Computed values

We ran PBEsol on r²SCAN+rVV10 geometries on a T-phase (P42/nmc) ZrO2 (101) film with 6 layers of metal ions and vacuum on both sides (indexed on a 3.6 × 3.6 × 5.2 Å cell, 1×2 supercell, clean, 1 Si substituting for Zr per 91 Å² cell in the outermost cation layer) (remark: the same calculation in r2SCAN+rVV10 missed its lab check) and found that its segregation energy from the film's middle (negative if favorable) is -0.187 eV per Si.
When a freestanding (001)-oriented monoclinic Hf0.5Zr0.5O2 (P21/c) thin film with a thickness of 6 cation layers (Hf and Zr in alternate planes, 2×1 cell, bare, doped with 1 Si for Hf per 53 Å² cell, dopants in the outermost cation layer at the face with the lower vacuum level before doping) is calculated with PBEsol on r²SCAN+rVV10 geometries (remark: the same calculation in r2SCAN+rVV10 missed its lab check; includes a lasting rearrangement of the host), the segregation energy from the film's middle (negative if favorable) is -1.732 eV per Si.